With r²SCAN on r²SCAN+rVV10 geometries, we obtain for a surface Ru atom (bonded to 9 Ru, and to F of the adsorbate; 1.2 Å below the adsorbate-free surface's top heavy atom) beside reacted NF3 (split into FN (on Ru) and 2 × F (on Ru)) on Ru(0001)-p(2×2)-O (θ = 1/4, hcp sites) (coverage 0.99 per nm²) (remark: other products may be lower) a Bader charge on Ru in the ground state of 0.35 e and a Q_Bader of Ru (final state, incl. core-hole charge) of 0.02 e.
With r²SCAN on r²SCAN+rVV10 geometries, we obtain for a surface Ru atom (bonded to H, 6 Al and 4 Ru; level with the adsorbate-free surface's top heavy atom) beside reacted HCOOH (split into CHO2 (on Al and Ru) and H (on Ru)) on bare RuAl(110) (coverage 1.00 per nm²) (remark: other products may be lower) a Bader charge on Ru in the ground state of -1.63 e and a Q_Bader of Ru (final state, incl. core-hole charge) of -1.49 e.